Q: What does r²SCAN+D3(BJ) give for zinc lead telluride (Zn2PbTe4) [I-42m] (remark: doubtful: it includes the strain energy of another functional's geometry)?
A: The formation energy is -0.31 eV per atom.

Task: estimate the SevenNet-l3i5 (machine-learned potential) result for the Ta-Nb-Co compound TaNb6Co6 [R-3m].
Answer: formation energy -0.21 eV per atom